A C atom (bonded to 2 H, N and C; one of 3 alike) of intact adsorbed NEt3 on amorphous HfO2 surface with OH at an areal density of 6.7 nm⁻² (at a coverage of 0.84/nm²) was studied in PBEsol ΔSCF on r2SCAN+rVV10 geometries (remark: its lab check passed, but had no case like this; one small patch, and a learned potential made the glass), where its C 1s core-electron binding energy (CEBE) from the adsorbate-free substrate's vacuum level on a scale anchored to one measured line equals 290.00 eV. An In atom (bonded to 4 O; to 5 O without the defect; 2.19 Å from the defect) at an O vacancy holding one H (charge -1; as H on metal; the missing O was bonded to 3 In; nearest metals In at 1.8 Å, In at 1.9 Å, In at 2.2 Å, In at 3.5 Å and In at 3.5 Å) in non-crystalline In2O3 was studied in LAK on r2SCAN geometries (remark: such values missed their lab check, which had only other elements; a learned potential made the glass; it may ionize in a larger cell; metals trap two of the electrons, and in HSE06 such forms are almost never as stable as charge +1), where its nuclear quadrupole interaction constant C_Q(¹¹⁵In) equals -365 MHz. Within r²SCAN, nitrogen in an interstitial position in RhAl (rhodium aluminide) (space group Pm-3m) (another low-lying interstitial site, nitrogen adjacent to 2 aluminum and 4 rhodium atoms, 1.49 Å from the nearest aluminum position in the perfect crystal) is found to have a shortest nitrogen-aluminum distance of 1.78 Å and a shortest nitrogen-rhodium distance of 2.16 Å. Within r2SCAN ΔSCF on r2SCAN+rVV10 geometries, a Hf atom (in HfI3; bonded to 3 I, and to 2 O of the surface) of the adsorbed product of the step O-H* + HfI4 → O-HfI3* + HI on α-cristobalite SiO2(101) with 4.9 single silanols per nm² (coverage 0.61 per nm²) (remark: its lab check passed, but had no case like this; its calibration, in a metal, may not carry over; the product may have lower forms; less sure for a transition metal in a compound) is found to have a Hf 4f7/2 core-electron binding energy (CEBE) from the adsorbate-free substrate's vacuum level on a scale anchored to one measured line of 22.85 eV. An O atom (neighbours Ga at 1.82 Å (which has 4 O), In at 2.19 Å (5 O), In at 2.22 Å (5 O)) in a-InGaZnO4 (low density, 4.75 g/cc) (undefected host, quenched structure no. 4, broadening width 1 eV, energies corrected to reproduce the experimental peak in ZnO) was studied in r2SCAN with a full core hole (remark: such values missed their lab check; a learned potential made the glass), where its oxygen K-edge XAS onset (0.25 Mb cross-section threshold) equals 531.64 eV, its centre of gravity of the oxygen K-edge X-ray absorption spectrum over 528–548 eV equals 538.26 eV, its O K-edge XAS peak position (1st of 3 peaks) equals 532.9 eV, its O K-edge NEXAFS peak energy (2nd peak out of 3) equals 535.7 eV and its photon energy at the 3rd of 3 O K-edge absorption maxima equals 543.0 eV. a T-phase (P42/nmc) ZrO2 (112) film with 8 layers of metal ions and vacuum on both sides (orientation given for a 3.6 × 3.6 × 5.2 Å bulk cell, each surface carrying 3 adsorbed HF per 37 Å²) was studied in r2SCAN+rVV10 (remark: the same calculation in HSE06 missed its lab check; it may have no barrier to the lower form; sensitive to the arrangement of H; only metastable; the k-mesh can miss a band edge), where its average bulk-referenced IP of the two surfaces equals 7.99 eV. Within rev-vdW-DF2, SiH2F(ads) → SiHF(ads) + H(ads) on hexagonal MoSi2(10-11) (Si termination) is found to have a breaking Si-H bond distance at the TS of 1.94 Å, a rigid-slab imaginary frequency at the first-order saddle point, given as a positive number of 156 cm-1, a q_ads(TS), net Bader charge of -0.34 e and a ZPVE correction to the forward barrier height of -0.06 eV. m-phase ZrO2 (P21/c) with a titanium content of 6.25% of all cations (polar-phase (111) in-plane lattice, ε∥ = +2%, this phase in its lowest-energy epitaxial orientation, single quasirandom Zr30Ti2O64 supercell) was studied in r2SCAN+rVV10, where its volumetric mass density equals 5.953 g/cc and its effective frequency of the polar phonons equals 331 cm-1. Within GGA-PBEsol, randomly placed interstitial C atoms in Rh (space group Fm-3m) (2.9 per 100 lattice sites) is found to have a r.m.s. atomic displacement √⟨u²⟩ relative to the lattice sites of 0.05 Å, a largest principal strain against the perfect crystal at equal volume (in any cell, uncertain by up to 2 points) of 0.1 % and an average number of rhodium atoms coordinating an interstitial of 6. Within ωB97M-V/SMD//B3LYP-D4, the aqueous cleavage of the Si-P bond of SiH2(OH)-PH2 (a cluster model of phosphorus-doped silicon) by HF2⁻ (plus 3 explicit H2O, etchant conc. 1 M, proceeding associatively) (remark: this method missed its lab check; rough, as its top isn't a saddle) is found to have a contribution of the gas-phase electronic energy to Δ‡G at T = 25 °C of -16.7 kJ/mol, a continuum solvation term of the activation Gibbs energy ΔG‡ at 25 °C of 15.8 kJ/mol, a ΔZPVE term in ΔG‡ (25 °C) of 2.9 kJ/mol, a thermal enthalpy term in the activation free energy at 25 °C of 0.8 kJ/mol and an entropy term (-TΔS) of the free energy barrier at 25 °C of 46.9 kJ/mol. Within r2SCAN-D4//ωB97X-D3(BJ), Br⁻ production by DEA to gas-phase LaBr3 with LaBr2 as the neutral fragment (remark: not checked against measurements) is found to have a thermochemical threshold Eth(0 K) of 1.34 eV. The etch step (*N)2HfF2 + HF(g) → (*N)HfF3 + *NH (HF breaking the Hf-N back bond; once the site has reacted with 1 HF; Hf in place of the reacting Si atom; the site also has a dative bond to *NH; the site also has a dative bond to *NH2) on β-Si3N4(0001) surface with 6.0 NH2 groups and 6.0 NH groups per nm² (A_cell = 1.50 nm²) was studied in HSE06-D3(BJ)//r2SCAN+rVV10, where its calculated band gap of the thin slab before the reaction step, including surface states equals 4.52 eV, its vacuum-referenced highest occupied eigenvalue of the slab prior to the step equals -5.33 eV and its energy of the lowest unoccupied state of the initial slab, referenced to vacuum equals -0.81 eV.